Calculated properties

1. O grain-boundary diffusion in the Σ = 11 (113)[1-10] symmetric tilt GB of FCC Al: RPBE (remark: the same calculation in r2SCAN missed its lab check) activation energy for migration of interstitial O along [1-10] 0.64 eV, activation energy for migration of interstitial O along [33-2] 0.86 eV